Simulation summary

[r2SCAN+rVV10] CdF2(111), ligand transfer F* + TiCl4 → Cl* + TiFCl3, which hands Cl to a top Cd atom (originally bonded to 7 F), 1.50 nm² cell: Cl-Cd separation at the saddle point (bond formed in the reaction) = 2.80 Å, Ti-F separation at the saddle point (bond formed in the reaction) = 1.83 Å, Ti-Cl separation at the saddle point (bond broken in the reaction) = 2.62 Å, length of the shortest of 3 scissile F-Cd bonds in the transition-state geometry = 2.33 Å, length of the longest of 3 scissile F-Cd bonds in the transition-state geometry = 4.51 Å, lower bound on the imaginary frequency of the transition state = 98 cm^-1